DFT results

V4InAlN2 (P-6m2) by r2SCAN => bulk modulus 161 GPa
Ba3LaZnWReO12 (R3m) by r2SCAN => ab-plane effective electron mass 1.6 m_0
Ho(CH$_{3}$ON)$_{2}$(HCO$_{2}$)$_{3}$ (C2) by r2SCAN => second-order elastic constant C$_{11}$ 82.3 GPa, second-order elastic constant C$_{12}$ 32.7 GPa, second-order elastic constant C$_{13}$ 29.3 GPa, second-order elastic constant C$_{22}$ 45.2 GPa, second-order elastic constant C$_{23}$ 26.4 GPa, second-order elastic constant C$_{33}$ 68.8 GPa
MnCuTl$_{2}$S$_{4}$ (Fddd) by r2SCAN => valence-band separation E$_{v1}$ − E$_{v2}$ within the VBM spin channel 0.28 eV